Calculated properties

Q: What does DFT-HSE06 give for the Ge–vacancy complex (Ge_Al–Va_Al) in 2H-aluminum nitride (charge 0, spin 1, about C1 symmetry, nucleus: Al with 4 N at 1.87 to 1.91 Å, 4.6 Å from the atom with the most spin) (remark: the isotropic part lacks core polarization)?
A: The ²⁷Al isotropic hyperfine coupling constant is -14.0 MHz and the b(²⁷Al) = (A∥ − A_iso)/2 is 0.52 MHz.

Q: What does DFT-HSE06 give for the Y–vacancy complex (Y_Al–Va_O) in α-aluminum oxide (charge -1, spin 1/2, about C1 symmetry, nucleus: Al with 5 O at 1.82 to 2.05 Å, 2.7 Å from the atom with the most spin) (remark: the isotropic part lacks core polarization)?
A: The ²⁷Al isotropic hyperfine coupling constant is 467 MHz and the b(²⁷Al) = (A∥ − A_iso)/2 is 23.0 MHz.